DFT results

| Formula | Case | Functional | Centre-of-mass distance to the sheet's mid-plane [Å] | Centre-of-mass distance from the centre of the defect measured parallel to the sheet [Å] | Angle between the line from the molecule's F to its H and the normal that points away from the sheet [degrees] | net Bader charge on the molecule [e] | Distance between the closest pair of molecule H and sheet C atoms [Å] | F-H bond length in the molecule [Å] |
|---|---|---|---|---|---|---|---|---|
| one HF molecule on free-standing graphene with a four-atom hole (one C and its three neighbours) | in its physisorption well | r²SCAN+rVV10 | 2.50 | 0.46 | 134 | -0.04 | 2.25 | 0.938 |